crystal, system, theory, remark, result
a parallel bilayer of BN in Ab Bc stacking, "under a vertical pressure of 0.5 GPa, sites lettered from the bottom, anions in capitals", r2SCAN+rVV10, not checked against measurements, E_v(K) vs. top-surface vacuum level -5.965 eV; projected weight of the highest-energy valence band state on layer 1 from the bottom 100 %; projected weight of the highest-energy valence band state on layer 2 from the bottom 0.00 %; conduction band minimum at M relative to the top vacuum level -0.877 eV; proportion of the conduction-band-edge state localised in layer 1 from the bottom 37 %; proportion of the conduction-band-edge state localised in layer 2 from the bottom 63 %
H/Si(110) at a coverage of one H on every top-layer Si atom, "etch step (*Si)(*SiH)2Si(OH) + H2O(g) + NH3(g) → (*Si)(*SiH)Si(OH)2 + *SiH2 + NH3(g) (H2O breaking the Si-Si chain bond, with NH3 as the proton's relay), simulation cell of 1.25 nm²", HSE06-D3(BJ)//r2SCAN+rVV10, not checked against measurements, "co-adsorption energy of the two reactant molecules (negative if bound) -0.92 eV; E_rxn (non-interacting products minus non-interacting reactants) 0.35 eV; E(separated products) − E(separated reactants) at the best site found 0.23 eV; reaction energy ΔE_r (free reactants to adsorbed products, desorption excluded) -0.18 eV; E_des of the gaseous product 0.53 eV"
alpha-Ga₂O₃, P-on-O substitution (P_O), r2SCAN with HSE06 band edges, an unsure finite-size correction; the host's gap may be too narrow; this method missed its lab check, (7+/5+) CTL above the VBM 1.78 eV; (7+/5+) CTL below the CBM 2.86 eV
two-atom system of uncharged C and Ga in free space, "lowest electronic state found, interaction energy divided by the bare nuclear Coulomb repulsion", scalar-relativistic r2SCAN, not checked against measurements, screening function φ(1.5 Å) -0.000184; screening function φ(1.6 Å) -0.00108
a-Si₃N₄ surface bearing 4.3 NH₂ groups and 4.3 NH groups per nm², "reaction N-H* + TiI4 → N-TiI3* + HI, A = 1.16 nm² per cell", optB88-vdW//r2SCAN+rVV10, not checked against measurements; its edge-sharing tetrahedra may be unusually reactive; one patch of a glass that a learned potential made; other bonds change too; the adsorbed by-product has given its proton to another atom; the slab has a lower form, "reaction energy with the products still adsorbed, referenced to the separated reactants -1.50 eV; gaseous product desorption energy 1.00 eV"
bond-breaking step that turns adsorbed CCHCHCHC into adsorbed CCHCHCC plus hydrogen adatom on Al/Co-terminated CoAl(110), -, RPBE//rev-vdW-DF2, -, activation barrier relative to the adsorbed reactant 2.08 eV
dangling bond of Si3≡Si• type near the Si(001)/HfSiO₄ interface, "0.6 Å into the Si from interface 1, the upper (001) face of Si against HfSiO4, total charge 0, reaction: Si• + H2 → Si-H + H", RPBE, "one path at one site in one model; the released atom ends up bonded, not free; the products have a lower arrangement; the same calculation in HSE06 missed its lab check", "activation energy for the reverse reaction, E_a,r 0.03 eV; energy change of the reaction (products minus reactants) 1.08 eV"
aqueous [Al(OH)₃(NH₂)]⁻ → [Al(OH)₄]⁻ conversion by H₂O with release of NH₃, "purely implicit solvation in pure water, undissociated molecules at 1 M", ωB97M-V/SMD//B3LYP-D4, checked against only a few measurements, ΔG at 25 °C -74.6 kJ mol⁻¹; electronic energy difference ΔE_el (products minus reactants) -66.5 kJ mol⁻¹
amorphous SiOₓ with x = 1.75 (modelled as Si40O70), "reaction Si-O + NH3 → Si-NH2 + H-O of one molecule with one Si-O bond, at one 1.61 Å bond picked as typical, with the attacked Si bonded to 4 O, and the leaving O to 2 Si at an angle of 142° to the bond", PBE0-D3(BJ) on r2SCAN+rVV10 geometries, "barely checked against measurements; the glass is a bond-switching model; probably about 0.2 eV too low, to judge by coupled cluster on molecules", E_TS (vs. free gas + empty glass) 1.64 eV
adsorbed CHCHCHC on Pt(111), -, rev-vdW-DF2, -, adsorbate net charge from Bader charge analysis -0.17 e; ΔΦ upon adsorption (1 adsorbate per 1.29 nm²) -0.59 eV; highest adsorbate normal-mode frequency (harmonic approximation) 3047 cm⁻¹
amorphous In-Zn oxide (In:Zn = 2:1), "Zn atom (bonded to 4 O; 2.60 Å from the defect) at interstitial H (charge -1; as a hydroxyl; nearest metals In at 2.5 Å, Zn at 2.6 Å, In at 2.7 Å, In at 2.9 Å and In at 2.9 Å)", DFT (r2SCAN), "such values missed their lab check; a learned potential made the glass; it may ionize in a larger cell; metals trap two of the electrons, and in HSE06 such forms are almost never as stable as charge +1; includes a lasting rearrangement of the glass", C_Q(⁶⁷Zn) 24.2 MHz; asymmetry parameter η of the electric field gradient tensor 0.71
two-atom system of uncharged O and Si in free space, lowest-energy spin-unrestricted solution found, scalar-relativistic r2SCAN, -, difference between the numbers of majority- and minority-spin electrons at 0.35 Å 2; difference between the numbers of majority- and minority-spin electrons at 0.4 Å 2; difference between the numbers of majority- and minority-spin electrons at 0.45 Å 2; difference between the numbers of majority- and minority-spin electrons at 0.5 Å 2; difference between the numbers of majority- and minority-spin electrons at 0.6 Å 2; difference between the numbers of majority- and minority-spin electrons at 0.7 Å 2